With OFR2, we obtain for TaNb₆WC₄ [P3m1] (remark: doubtful: it includes the strain energy of another functional's geometry) an energy of formation of -0.55 eV/atom.